Formula & Symmetry & Case & Functional & Result \\
\hline
RaPtCl₆ & R3̄m, #166 & biaxially strained by +0.75% in the (0001) plane & DFT (r2SCAN) & threshold energy for strong absorption (10 per micrometer) 2.628 eV; reflectance at 589 nm 18.18 %; real refractive index (589 nm) 2.485; 589 nm extinction coefficient 0.050; real refractive index (193 nm) 1.374; 193 nm extinction coefficient 0.167 \\
CaPbP2O8 & C2/c & - & DFT (PBEsol) & threshold energy for strong absorption (10 per micrometer) 2.536 eV; reflectance at 589 nm 15.05 %; 589 nm extinction coefficient 0.110; real refractive index (193 nm) 1.877; 193 nm extinction coefficient 0.109 \\
CsRbK₂Cl₄ & P2/m, #10 & - & rSCAN & threshold energy for strong absorption (10 per micrometer) 6.442 eV; reflectance at 589 nm 5.308 %; real refractive index (589 nm) 1.599; 589 nm extinction coefficient 0.000; real refractive index (193 nm) 1.980; 193 nm extinction coefficient 0.143 \\
Pb₂SnZr₃O₉ & Cmmm, #65 & - & hybrid DFT (HSE06) & threshold energy for strong absorption (10 per micrometer) 3.991 eV; reflectance at 589 nm 18.76 %; real refractive index (589 nm) 2.528; 589 nm extinction coefficient 0.000; real refractive index (193 nm) 2.713; 193 nm extinction coefficient 1.756 \\
AlAsSiS & P3m1, #156 & biaxially strained by +1% in the (0001) plane & HSE06+D3 & threshold energy for strong absorption (10 per micrometer) 3.257 eV; reflectance at 589 nm 22.80 %; real refractive index (589 nm) 2.828; 589 nm extinction coefficient 0.000; real refractive index (193 nm) 2.332; 193 nm extinction coefficient 1.914 \\
AlBiTe & Pnma, #62 & - & PBEsol+D3 & threshold energy for strong absorption (10 per micrometer) 1.636 eV; reflectance at 589 nm 44.86 %; real refractive index (589 nm) 4.676; 589 nm extinction coefficient 1.305; real refractive index (193 nm) 1.022; 193 nm extinction coefficient 2.051 \\
Ca2SiSe4 & Cmmm & - & evGW@r²SCAN & threshold energy for strong absorption (10 per micrometer) 3.548 eV; reflectance at 589 nm 18.36 %; real refractive index (589 nm) 2.498; 589 nm extinction coefficient 0.058; real refractive index (193 nm) 3.166; 193 nm extinction coefficient 1.486 \\
cubic PbHfO₃ & Pm3̄m, #221 & - & hybrid DFT (HSE06) & threshold energy for strong absorption (10 per micrometer) 4.195 eV; reflectance at 589 nm 17.47 %; real refractive index (589 nm) 2.436; 589 nm extinction coefficient 0.000; real refractive index (193 nm) 2.641; 193 nm extinction coefficient 1.302 \\